{"formula": "triclinic C20H40CuN6O6", "sg": "P-1", "xc": "r²SCAN+rVV10", "volume per atom [Å3/atom]": 7.5}